First-principles data

Calculations on electrons in BeTe (space group F-43m) with HSE06 + SOC yield a Seebeck coefficient at 900 K (doping 1e+18 per cm³) of -640 μV/K, a Seebeck coefficient at 900 K (doping 1e+19 per cm³) of -442 μV/K, a Seebeck coefficient at 900 K (doping 1e+20 per cm³) of -250 μV/K and a Seebeck coefficient at 900 K (doping 1e+21 per cm³) of -100 μV/K.